Calculated properties

Compound, Symmetry, Case, Functional, Result
Al5P3As2, Cm, -, DD-RSH-CAM+SOC, calculated maximum gap around the Fermi energy 2.208 eV; calculated E_LUMO − E_HOMO 2.208 eV
Co2CdF6, P-31m, "(10-10) face, 9.0 Å thick layer", hybrid DFT (HSE06), mean nearest-neighbor separation 1.995 Å; geometric slab thickness excluding atomic radii 7.908 Å; smallest interatomic separation 1.896 Å
Ca2CdAsBi, Cmc2_1, "(100) face, 4.5 Å thick layer", MACE-MPA-0 (machine-learned potential), surface energy σ 0.6 J/m²
In2AgNi2, P-3m1, "(0001) face, 10.4 Å thick layer", HISS, calculated Eg 0.0 eV
TeAsI, P21/m, "sheet, 3 layers", PBEsol+D3(BJ), ionization potential (IP) 5.4 eV
Pt2GdSi2, P4/nmm, "(100) face, 8.3 Å thick layer", BEEF-vdW, vacuum work function 4.4 eV
Al3AuY3Si2, P31m, "V_{Al}^× defect, 54 atoms per supercell", rev-vdW-DF2, average DOS within approximately ±0.4 eV of the Fermi level 0.438 states/eV per atom
Cu8USc3Si8, I4mm, -, DFT (PBEsol), crystallographic density Dx 6.312 g/cc; mean nearest-neighbor separation 2.417 Å; cell parameter a 5.401 Å; c 19.94 Å; avg. distance from U to its 16 NNs 3.038 Å; avg. distance from Sc to its 16 NNs 3.033 Å
Ca3HfZr2N6, C2/m, "Ge substituting for N (next to 3 Ca, 2 Hf and 1 Zr), 1 in 18", DFT (r2SCAN), calculated maximum gap around the Fermi energy 0.417 eV; calculated E_LUMO − E_HOMO 0.000 eV
chromium mononitride, I4/m, "Co_{Cr} defect, 1-in-12 replacement", DFT (PBEsol), ΔE_sub 1.1 eV
AgYS2, Pnma, -, DFT (r2SCAN), calculated maximum gap around the Fermi energy 2.568 eV; calculated E_LUMO − E_HOMO 2.568 eV
Al2Ta4CN, P-3m1, "(11-20) face, 7.5 Å thick layer", DFT (r2SCAN), calculated Eg 0.0 eV